1. CoS2 [Pa-3], Se substituting for S, 12.5% Se: AM05 DOS near E_F (about ±0.4 eV) 0.737 states/eV per atom, spin polarization near E_F 2.24 %, largest local spin magnetic moment μ_spin 0.253 Bohr magnetons
2. (311)-oriented cubic Cu surface [No. 225], 14.0 Å slab: PET-MAD-S 1.6 (machine-learned potential) surface formation energy 1.86 J/m2 [experiment: Cu (Fm-3m): mean surface energy = 1.67 J/m² (near melting point)]
3. Si5P6O25 [R-3], neutral O vacancy (site 3 of 5), 36-atom cell, from the pure elements: r2SCAN (remark: doubtful: it includes the strain energy of another functional's geometry) formation enthalpy 5.51 eV
4. BN, Ge_B center in a sheet, sublattice concentration 1/16: r2SCAN computed widest band gap in the vicinity of the Fermi level 2.949 eV, computed E_LUMO − E_HOMO 1.567 eV
5. (10-10)-oriented trigonal InSc2N3 surface [No. 164], 8.5 Å slab: PBE computed lowest direct band-gap energy E_dir 0.319 eV
6. Ti2V4TaNbSi8 [Amm2]: PBEsol atomic volume 14.1 Å3/atom
7. monoclinic ReMo4 [No. 12]: PBEsol lattice constant a 12.84 Å, cell length b 4.406 Å, cell length c 2.706 Å, D_calc 12.48 g cm⁻³, average nearest-neighbor distance 2.683 Å, ∠(a, c) of the conventional cell 98.05 deg
8. B1 SnC: PBE lattice constant a 4.790 Å
9. BiSb3Se2Te4, Ti_Sb center (site 2 of 3) in a sheet, sublattice concentration 1/6: HSEsol (remark: doubtful: the step to a band edge, which was taken from another method's bands, may not hold here) VBM depth below vacuum 4.91 eV
10. BiSbTe3 [P2/m], sheet, 1 layer: LDA VBM depth below vacuum 5.35 eV
11. monoclinic NiPdSi2 [No. 11], In_Pd center, sublattice concentration 1/8: LDA DOS near E_F (about ±0.4 eV) 0.359 states/eV per atom
12. hexagonal Al5Ni2 [No. 194]: r2SCAN+rVV10 (remark: doubtful: it includes the strain energy of another functional's geometry) enthalpy of formation -0.43 eV atom⁻¹
13. orthorhombic ordered CuCl0.5Br0.5 [No. 26]: LDA computed E_g 0.41 eV
14. CoAg [P-6m2]: PBEsol c11 266.6 GPa, c12 149.0 GPa, c13 88.39 GPa, c33 237.9 GPa, c44 40.51 GPa
15. orthorhombic Ga4Pd4ZrSr [No. 35], Pt_Pd center (site 2 of 3), sublattice concentration 1/12: PET-OMat-S (machine-learned potential) substitutional energy -0.44 eV
16. rhombohedral NiCoSi4 [No. 166], neutral Si_Co center, 24-atom supercell: r2SCAN average displacement of first-nearest-neighbor atoms away from the defect site 0.110 Å, largest atomic shift in the host crystal 0.118 Å